compound, symmetry, method, energy of mixing from NaLiNb2Te4 and NaLiTa2Te4 in the P-3m1 structure [meV/atom]
Na2Li2Ta3NbTe8, "Cm, #8", DFT-PBEsol, -0.527